With transition-state theory on HSE06-D3(BJ)//r2SCAN+rVV10 with a ωB97M-V cluster correction, we obtain for the etch step (*Si)(*SiH)2Si(OCH3) + HF(g) → (*Si)(*SiH)SiF(OCH3) + *SiH2 (HF breaking the Si-Si chain bond) on Si(110):H (1 H per top Si) (cell area 1.25 nm²) (remark: r2SCAN+rVV10 missed its lab check on barriers) a log₁₀[r(1 Torr, 25 °C)/s⁻¹] for reaction from the gas phase (r per free site) of -24.6, a log₁₀[r(1 Torr, 250 °C)/s⁻¹] for reaction from the gas phase (r per free site) of -12.8, a log₁₀[r(1 Torr, 600 °C)/s⁻¹] for reaction from the gas phase (r per free site) of -6.5, a log10(k/s⁻¹) for barrier crossing from the adsorbed state at 25 °C of -18.7 and a log10(k/s⁻¹) for barrier crossing from the adsorbed state at 250 °C of -5.3.
Calculations on the reaction N2H4 → NHNH2* + H* (dissociative adsorption) on bare monoclinic WO3(001) (1.08 nm² cell) with transition-state theory on HSE06-D3(BJ)//r2SCAN+rVV10 (remark: r2SCAN+rVV10 missed its lab check on barriers; charge probably enters the slab's conduction band, so it's sensitive to the k-mesh and method; its electronic state is in doubt) yield a log10 of the gas-surface reaction rate in s⁻¹ per free site at a reactant gas pressure of 1 Torr and 400 °C of 3.9, a log10(k/s⁻¹) from the adsorbed state at 100 °C of -0.4, a log10(k/s⁻¹) from the adsorbed state at 200 °C of 2.4, a log10(k/s⁻¹) from the adsorbed state at 300 °C of 4.2 and a log10(k/s⁻¹) from the adsorbed state at 400 °C of 5.5.
Calculations on the ligand transfer F* + AlCl(CH3)2 → CH3* + AlFCl(CH3), which hands CH3 to a top Sn atom (originally bonded to 6 F) on (001) SnF₄ surface (1.65 nm² supercell) with transition-state theory on r2SCAN+rVV10 (remark: this method missed its lab check on barriers; a higher saddle may lie on the way; the barrier may be largely the molecule's release from another site) yield a log10 of the rate of passing over the activation barrier in s⁻¹ per available site, gas reactant at 1 Torr, 150 °C of 1.9, a log10 of the rate of passing over the activation barrier in s⁻¹ per available site, gas reactant at 1 Torr, 250 °C of 1.3, a log10 of the rate of passing over the activation barrier in s⁻¹ per available site, gas reactant at 1 Torr, 350 °C of 0.9, a log10(k/s⁻¹) from the adsorbed state at 150 °C of 4.8, a log10(k/s⁻¹) from the adsorbed state at 250 °C of 6.1 and a log10(k/s⁻¹) from the adsorbed state at 350 °C of 6.9.
With transition-state theory on RPBE//r2SCAN+rVV10, we obtain for the reaction O-W(NtBu)2(NMe2)* + NH2 → O-W(NtBu)2(NMeCH2)* + NH3 (hydrogen abstraction by a radical; following O-H* + W(NtBu)2(NMe2)2 → O-W(NtBu)2(NMe2)* + HNMe2; the grafted W is bonded to one O of the surface) on OH-terminated α-cristobalite SiO₂(101) with 4.9 OH nm⁻² as single silanols (cell area 1.63 nm²) (remark: not checked against measurements; depends by tenths of an eV on whether the radical is hydrogen-bonded; depends on whether the radical takes a hydrogen bond) a log10 of the pseudo-first-order rate constant (s⁻¹) for reaction of a free site with the gas at 1 Torr and 100 °C of 3.5, a log10 of the pseudo-first-order rate constant (s⁻¹) for reaction of a free site with the gas at 1 Torr and 200 °C of 3.6, a log10 of the pseudo-first-order rate constant (s⁻¹) for reaction of a free site with the gas at 1 Torr and 300 °C of 3.6 and a log10 of the pseudo-first-order rate constant (s⁻¹) for reaction of a free site with the gas at 1 Torr and 400 °C of 3.7.